{"formula": "atomic N on Si-terminated TaSi2(10-12) with 7.9 Si per nm² preadsorbed", "case": "1.53 nm² cell", "xc": "rev-vdW-DF2", "remark": "the surface itself rearranges", "shortest bond from adsorbate N to surface Si [Å]": 1.73, "shortest bond from adsorbate N to surface Ta [Å]": 2.12}